DFT results

According to DD-PBE0 on HSE06 geometries, Cu at the Ti position in antiferrodistortive strontium titanate (charge -2, spin 1/2, about C1 symmetry, nucleus: Cu with 6 O at 1.98 to 2.11 Å, part of the defect and with the most spin) (remark: not checked against measurements; some of the distortion may be the host's own) has a quadrupole coupling eQVzz/h of ⁶³Cu of -135 MHz. At the r²SCAN+rVV10//rev-vdW-DF2 level, ring-C6 adsorbed on Co/Si-terminated CoSi(100) (ring-C6: a ring of bare carbon atoms) (remark: the same calculation in rev-vdW-DF2 missed its lab check; the surface itself rearranges; the slab's lower magnetic state isn't used) shows a formation energy (against CH4(g) and H2(g)) of 13.54 eV. According to RPBE//rev-vdW-DF2, the reaction WO(OH)* → WO2* + H* on W(110) has an activation barrier from the adsorbed reactant of 0.70 eV. According to CCSD(T)//ωB97X-D3(BJ), gaseous GaH2(NHMe) (name: dihydrido(methylamido)gallium) has a vertical ionization energy of 8.98 eV.